Q: What does MACE-MPA-0 (machine-learned potential) give for monoclinic Ge7 Ir7 Pt1 Si1 in Cm, No. 8?
A: The volume per atom is 16 Å³/atom.

Task: estimate the PET-MAD-S 1.6 (machine-learned potential) result for monoclinic Ga1 In1 N4 Sc1 Y1 in P2/m, No. 10 (-1.6% [100] uniaxial strain).
Answer: total energy per atom referenced to zero strain 2.795 meV atom⁻¹ and stress along the uniaxial loading direction (positive for tension) -4.609 GPa

Q: What does optB88-vdW give for Ag2ZnSnS4 in I-42m (+1.5% biaxial strain in the (110) plane, other dimensions held)?
A: The total energy per atom referenced to zero strain is 4.411 meV atom⁻¹ and the average of the two in-plane principal stresses (tension taken as positive) is 1.867 GPa.

Task: estimate the LAK result for hexagonal Hf1 N2 W1 in P-6m2, No. 187 (P = 7.5 GPa).
Answer: volume per atom 11 Å³/atom

Task: estimate the HSE06@PBE result for trigonal Cd1 Mo1 O6 Si1 in P312, No. 149.
Answer: computed band gap 3.6 eV

Task: estimate the PBE result for MnCoPdNi in Pmm2 (-3% biaxial strain in the (001) plane).
Answer: longest Pd bond length in the first coordination shell 2.825 Å and strain perpendicular to the (001) plane 2.870 %

Task: estimate the PBEsol result for monoclinic ordered Cd<sub>0.25</sub>Mg<sub>0.75</sub>F<sub>2</sub> in C2/m, No. 12.
Answer: static relative permittivity 6

Q: What does optB88-vdW give for tetragonal Nb1 O4 Ti1 in P-4m2, No. 115?
A: The computed band gap is 0.0 eV.

Q: What does r2SCAN give for CdZn3Se2Te2 in Pm (-2.4% biaxial strain in the (001) plane)?
A: The cell parameter a is 5.820 Å, the unit-cell parameter b is 4.126 Å, the unit-cell parameter c is 8.722 Å, the D<sub>calc</sub> is 5.723 g cm⁻³, the mean NN distance is 2.519 Å and the smallest first-neighbour distance of tellurium is 2.593 Å.

Q: What does PBEsol give for rhombohedral N8 Pb1 Si5 in R-3m, No. 166 (remark: doubtful)?
A: The harmonic mean of the directional hole effective masses is 0.959 mₑ.

Q: What does PET-OMat-S (machine-learned potential) give for GeBiSbTe4 in I-4m2 (at 0.5 GPa)?
A: The volume per atom is 33 Å³/atom.

Task: estimate the PBE result for monoclinic Cu2 Nb2 O7 in C2, No. 5.
Answer: total magnetic moment per atom 0.0 μ_B/atom